DFT results

Formula, Symmetry, Method, Result
MnN₃Np₂, Immm, DFT-r2SCAN, site moments (Mn) -2.49 μB; site moments (Np) 2.86 μB
Br₈NpPuRb₂, P1̄, r2SCAN+rVV10, volume 37.9 Å³ per atom
CaNiSn₂, P2₁/m, DFT-r2SCAN, reflectance (450 nm) 43 %; reflectance (550 nm) 42 %; reflectance (633 nm) 46 %; reflectance (650 nm) 46 %
Au₂BiPb, Amm2, DFT-r2SCAN, mean Bader basin volume (Au) 23.8 Å³; mean Bader basin volume (Pb) 24.0 Å³; mean Bader basin volume (Bi) 25.7 Å³
V2Si2O7, Fd-3m, r2SCAN+U, nearest neighbours (Si–O) 1.76 Å; nearest neighbours (V–O) 1.98 Å
KNiCoCl6, P312, r2SCAN+U+rVV10, quadrupole coupling size (Ni) 1.80 MHz; highest NQR line (Ni) 0.898 MHz; field gradient Vzz (Co) -0.76 ×10²¹ V/m²; field gradient's asymmetry (Co) 0.00; quadrupole coupling size (Co) 7.74 MHz; highest NQR line (Co) 1.66 MHz
CuMg₃Rh₂Y₃, P6̄2m, DFT-r2SCAN, unscreened plasma energy of free electrons 3.40 eV; least unscreened plasma energy over polarisations 2.87 eV; lowest plasmon 12.28 eV; plasmonic quality −ε1/ε2 at 633 nm 0.24; sunlight absorbed by an opaque piece 35 %; daylight through a 10 nm film 24 %
CuPtZnZr, F4̄3m, DFT-r2SCAN, mean Bader charge (Zr) 1.73 e; mean Bader charge (Pt) -1.59 e; mean Bader charge (Cu) -0.36 e; mean Bader charge (Zn) 0.23 e